Calculated properties

## amorphous HfO2 with 6.7×10¹⁴ OH/cm², reaction acetone → acetone* (bound by its C and its O), surface cell area 1.19 nm²
HSE06-D3(BJ)//r2SCAN+rVV10 results
remark: not checked against measurements; one patch of a glass that a learned potential made
reaction energy with the products still adsorbed, referenced to the separated reactants: -0.64 eV